r2SCAN on HSE06 geometries predicts that substitutional Al on the Hf site in monoclinic HfO2 (P21/c) (charge 0, spin 1/2, about C1 symmetry, nucleus: O with 1 Al at 1.93 Å and 2 Hf at 2.02 to 2.04 Å, 2.66 Å from the atom with the most spin) (remark: a lower, rearranged state exists) has a quadrupole coupling eQVzz/h of ¹⁷O of -0.45 MHz and a net spin on the atom (in its Voronoi cell) of 0.034 electrons.

r2SCAN on HSE06 geometries predicts that an Al-site vacancy in theta-Al2O3 (C2/m) (charge -2, spin 1/2, on the Al site with 4 O at a mean 1.77 Å, about Cs symmetry, nucleus: O with 2 Al at 1.89 to 1.90 Å, with the most spin) has a quadrupole coupling eQVzz/h of ¹⁷O of -14.7 MHz and a net spin on the atom (in its Voronoi cell) of 0.858 electrons.

r2SCAN on HSE06 geometries gives N on O's site next to interstitial Cu in α-quartz SiO2 (P3221) (charge -1, spin 1/2, about C1 symmetry, nucleus: O with 2 Si at 1.60 to 1.65 Å, 3.37 Å from the atom with the most spin) (remark: this charge is never the stable one) a quadrupole coupling eQVzz/h of ¹⁷O of -5.09 MHz and a net spin on the atom (in its Voronoi cell) of 0.018 electrons.

r2SCAN on HSE06 geometries gives substitutional La on the Zr site in ordered Hf0.5Zr0.5O2 (Pc) (polar orthorhombic phase, Hf and Zr in alternate (001) planes, charge +1, spin 1, about C1 symmetry, nucleus: O with 1 Zr at 2.02 Å, 1 Hf at 2.13 Å, 1 O at 2.31 Å and 1 La at 2.51 Å, 2.31 Å from the atom with the most spin) (remark: a lower, rearranged state exists; the defect's images may have set the spin's place) a quadrupole coupling eQVzz/h of ¹⁷O of -5.49 MHz and a net spin on the atom (in its Voronoi cell) of 0.350 electrons.

r2SCAN on HSE06 geometries predicts that an In-site vacancy next to substitutional Hf on the In site in InGaZnO4 (P2/m) (Ga and Zn ordered in rows, charge -1, spin 1/2, on the In site with 6 O at a mean 2.19 Å and the In site with 6 O at a mean 2.19 Å, about C1 symmetry, nucleus: O with 1 Zn at 2.02 Å and 2 In at 2.23 Å, with the most spin) has a quadrupole coupling eQVzz/h of ¹⁷O of -12.2 MHz and a net spin on the atom (in its Voronoi cell) of 0.796 electrons.

r2SCAN on HSE06 geometries gives Ni on Ga's site in β-Ga2O3 (C2/m) (charge -1, spin 1, on the Ga site with 6 O at a mean 2.00 Å, about Cs symmetry, nucleus: O with 3 Ga at 1.84 to 2.03 Å and 1 Ni at 2.06 Å, 2.06 Å from the atom with the most spin) a quadrupole coupling eQVzz/h of ¹⁷O of -2.95 MHz and a net spin on the atom (in its Voronoi cell) of 0.048 electrons.

HSE06 hybrid DFT predicts that substitutional F on the O site in zircon-type HfSiO4 (charge 0, spin 1/2, about Cs symmetry, nucleus: O with 1 Si at 1.64 Å and 2 Hf at 2.10 to 2.29 Å, 2.85 Å from the atom with the most spin, mean of 2 alike) (remark: this charge is never the stable one; the sign means little, as η is near 1) has a quadrupole coupling eQVzz/h of ¹⁷O of -2.75 MHz and a field-gradient asymmetry η of 0.93.

HSE06 hybrid DFT predicts that substitutional C on the O site in MgO (Fm-3m) (charge +2, spin 1, about C2v symmetry, nucleus: O with 6 Mg at 2.09 to 2.16 Å, 2.78 Å from the atom with the most spin, mean of 4 alike) (remark: this charge is never the stable one; the sign means little, as η is near 1) has a quadrupole coupling eQVzz/h of ¹⁷O of 0.96 MHz and a field-gradient asymmetry η of 0.92.

r2SCAN on HSE06 geometries predicts that substitutional Cu on the Ti site in rutile TiO2 (P42/mnm) (charge -1, spin 1, about D2h symmetry, nucleus: O with 2 Ti at 1.91 to 1.92 Å and 1 Cu at 1.99 Å, 1.99 Å from the atom with the most spin, mean of 2 alike) has a quadrupole coupling eQVzz/h of ¹⁷O of -3.95 MHz and a net spin on the atom (in its Voronoi cell) of 0.115 electrons.

DD-PBE0 on HSE06 geometries gives substitutional C on the La site in hexagonal La2O3 (P-3m1) (charge +3, spin 1, about C1 symmetry, nucleus: O with 1 C at 1.28 Å and 3 La at 2.67 to 3.18 Å, 3.13 Å from the atom with the most spin) (remark: a lower, rearranged state exists; not fully relaxed; the sign means little, as η is near 1) a quadrupole coupling eQVzz/h of ¹⁷O of 6.89 MHz.